Simulation summary

With r2SCAN, we obtain for platinum digermanide (PtGe2) in I4/mmm a formation enthalpy of 0.1 eV/atom. Calculations on palladium lead silicide (Pd8Pb3Si) in P-6m2 with WC (remark: doubtful: it includes the strain energy of another functional's geometry) yield a formation enthalpy of -0.3 eV/atom.